Calculated properties

At the r2SCAN on HSE06 geometries level, vanadium (V, which isn't a vacancy) on Si's site next to interstitial C in 4H-SiC (space group P63mc) (4H polytype, charge +1, spin 1, on the quasi-cubic site of Si, about C3v symmetry, nucleus: V with 5 C at 1.75 to 2.24 Å and 3 Si at 2.58 Å, part of the defect and with the most spin) (remark: the ground state is unsure) shows a net spin on the atom (in its Voronoi cell) of 0.849 electrons.

At the DD-PBE0 on HSE06 geometries level, a substitutional tungsten impurity at the hafnium site adjacent to a vacant oxygen site in monoclinic HfO2 (space group P21/c) (charge 0, spin 1, on the O site with 4 Hf at a mean 2.20 Å, about C1 symmetry, nucleus: Hf with 6 O at 2.01 to 2.27 Å, 3.32 Å from the atom with the most spin) shows a net spin on the atom (in its Voronoi cell) of -0.019 electrons.